- low-density a-InGaZnO₄ model with ρ = 5.24 g·cm⁻³, Zn atom (bonded to 4 O; 3.42 Å from the defect) at interstitial H (charge +1; as a hydroxyl; nearest metals Zn at 2.4 Å, In at 2.6 Å, In at 2.9 Å, In at 3.1 Å and Ga at 3.2 Å): r2SCAN (remark: not checked against measurements; a learned potential made the glass; without the cell's charged background, about 0.2 eV higher per unit of positive charge; with the core hole its sign may differ) Zn 1s binding energy shift in the initial-state approximation, relative to the Zn mean in the pristine film 0.17 eV, Zn 1s binding energy shift in the initial-state approximation, relative to the same atom without the defect 0.10 eV
- gas-phase dissociative ionization e⁻ + Nb(NtBu)F2 → NbF2⁺ + NtBu + 2 e⁻: r2SCAN-D4//ωB97X-D3(BJ) (remark: not checked against measurements) thermochemical reaction threshold ΔE(0 K) 13.39 eV
- CoSi2 (Fm-3m), free-standing 4.91 nm thick (111) film, 48 atomic layers, both faces Si-terminated and cut 0.77 Å above the next Co layer, 300 K, current along [10-1]: r2SCAN (remark: not checked against measurements) ballistic conductance per width G/W at -0.2 eV relative to the Fermi level 52.0 G₀/nm, ballistic conductance per width G/W at -0.1 eV relative to the Fermi level 49.5 G₀/nm, ballistic conductance per width G/W at +0.1 eV relative to the Fermi level 44.9 G₀/nm, ballistic conductance per width G/W at +0.2 eV relative to the Fermi level 41.9 G₀/nm
- gas-phase reaction Ru(chd)(CO)2 + SiH3NHSiH3 → RuH(N(SiH3)2)(chd)(CO)2, second reactant: a molecular model of an imide bridge; surface modeled: silicon nitride; chd: 1,3-cyclohexadiene: PW6B95-D3(BJ)//ωB97X-D3(BJ) (remark: not checked against measurements; part of the path wasn't followed, so the barrier may be higher) enthalpy of the singlet transition state relative to the separated reactants at 298 K 63.1 kJ/mol
- Mo(N(CH3)2)4 adsorbed on Mo(111): optB88-vdW//rev-vdW-DF2 (remark: the same calculation in rev-vdW-DF2 missed its lab check) adsorption energy E_ads (negative = bound) -3.58 eV, formation energy referenced to solid Mo and gas-phase CH₄, NH₃ and H₂ 5.26 eV
- BH-covered Ir(211), periodic surface cell of 1.09 square nanometres: RPBE//rev-vdW-DF2 average formation energy per adsorbate at a coverage of 20.1 nm⁻², relative to gas-phase BH₃ and H₂ -1.35 eV, average formation energy per adsorbate at a coverage of 21.0 nm⁻², relative to gas-phase BH₃ and H₂ -1.28 eV, average formation energy per adsorbate at a coverage of 21.9 nm⁻², relative to gas-phase BH₃ and H₂ -1.22 eV, average formation energy per adsorbate at a coverage of 23.8 nm⁻², relative to gas-phase BH₃ and H₂ -1.09 eV
- gas-phase reaction NbI₅ + HCOOH → Nb(HCOO)I₄ + HI: PW6B95-D3(BJ)//ωB97X-D3(BJ) (remark: the same calculation in ωB97M-V missed its lab check on transition metals' reaction enthalpies) H(products) − H(reactants) at 298 K -1.7 kJ/mol
- tetragonal P4mm BaTiO₃(001) ferroelectric capacitor with Pt(001) electrodes under short-circuit boundary conditions, 13 cation planes thick, ending in BaO, fcc Pt strained to fit the film, abrupt single-domain model: r2SCAN+rVV10 (remark: not checked against measurements) out-of-plane zero-field polarization of the structure at the film center 39.1 μC/cm², electric flux density at the center of the film 40.0 μC/cm², mid-film strain along the film normal, referenced to bulk with identical in-plane lattice constants 0.5 %, mean out-of-plane polar cation–anion displacement δ_z in the bulk crystal 0.14 angstrom
- gas-phase dissociative ionization e⁻ + GaMe2(OEt) → GaMe(OEt) + CH3⁺ + 2 e⁻: PBE0-D3(BJ)//ωB97X-D3(BJ) (remark: not checked against measurements) thermochemical reaction threshold ΔE(0 K) 13.08 eV
- amorphous Ta₂O₅ with 4.7×10¹⁴ OH/cm², reaction O-[C5H13O2Si]* + MoO2Cl2 → O-MoO2Cl* + [C5H13O2Si]Cl at a full inhibitor layer of trimethoxy(propyl)silane (bound by Si(nPr)(OMe)3 + H* → SiC5H13O2* + CH4O; 1.6 per nm²), less one molecule per cell,, 1.27 nm² periodic slab model: ωB97M-V//r2SCAN+rVV10 (remark: not checked against measurements; an unconfirmed saddle; one patch of a glass that a learned potential made; the slab has a lower form) TS energy relative to separated reactants 0.72 eV, barrier height measured from the adsorbed state 1.92 eV
- bare Cu(111) surface, reaction Hf(OiPr)4 → C12H27HfO4* + H* (by C-H scission; Hf(OiPr)4 = tetraisopropoxohafnium) at a full inhibitor layer of butanethiol (bound by BuSH → C4H9S* + ½ H2; 6.1 per nm²), less one molecule per cell,, 1.48 nm² periodic slab model: r2SCAN+rVV10 (remark: not checked against measurements; a surface atom is drawn up, over an unknown barrier) ΔE, separated reactants → adsorbed products 0.74 eV
- gas-phase dissociative electron attachment e⁻ + AlCl2(NMe3) → AlCl2⁻ + NMe3: ωB97M-V//ωB97X-D3(BJ) (remark: not checked against measurements) thermochemical reaction threshold ΔE(0 K) -1.06 eV
- Si₃N₄ (silicon nitride) (P6₃/m), isostructural with β-Si₃N₄, shear plane (0001), shear direction [1̄21̄0], remaining stresses relaxed: r2SCAN strain energy at 21% shear strain 155.1 meV/atom, strain energy at 24.5% shear strain 211.3 meV/atom, strain energy at 28% shear strain 277.2 meV/atom, strain energy at 28.9% shear strain 295.5 meV/atom
- alpha-quartz silica, S_{O}-P_{Si} associate, charge +1, atom: P with 3 O at 1.53 to 1.55 Å and 1 S at 2.00 Å, part of the defect: r2SCAN ΔSCF (remark: such values missed their lab check, which had only other elements) P 2p core-level binding energy shift relative to substitutional P on the Si site in charge state +1 -0.85 eV, initial-state term of ΔE_B(P 2p) (reference: P on the Si site, defect charge +1) -0.40 eV, final-state contribution to the P 2p core-level shift relative to P on the Si site in charge state +1 -0.45 eV
- gas-phase negative ion formation via e⁻ + IrH(CO)₄ → Ir(CO)₄ + H⁻: PBE0-D3(BJ)//ωB97X-D3(BJ) (remark: not checked against measurements) thermochemical reaction threshold ΔE(0 K) 2.42 eV
- free-standing (101) slab of polar orthorhombic (Pca21) ZrO₂ with 3 cation layers, polar c axis, bare surfaces, positive and negative faces defined by the polarization before relaxation: r2SCAN+rVV10 (remark: not checked against measurements; the film left that phase as it relaxed, and what it became depends on the search) excess stress per surface in the direction of the 5.06 Å cell edge (positive values tensile) -1.02 N/m, excess in-plane normal force per unit width per face perpendicular to the 5.06 Å cell edge (positive in tension) 2.84 N/m, absolute in-plane excess shear stress per surface parallel to the 5.06 Å cell edge 0.12 N/m